Calculated properties

We ran PBEsol on ordered Hf0.5Zr0.5O2 (Pc, monoclinic) and found that its mass per unit volume is 8.057 g/cc, its average nearest-neighbor distance is 2.074 Å, its lattice parameter a is 5.105 Å, its lattice constant b is 5.186 Å, its unit-cell edge length c is 5.270 Å and its angle β between the conventional lattice vectors a and c is 99.59 °.